Calculations on gaseous Ga(hmds)(C7H13N)H2 (C7H13N has SMILES C1CN2CCC1CC2) (from the crystal with space group P21/c, 4 formula units per primitive cell) with rev-vdW-DF2 yield a magnitude of the molecular dipole of 5.66 D and a mean distance between bonded gallium and nitrogen atoms of 2.036 Å.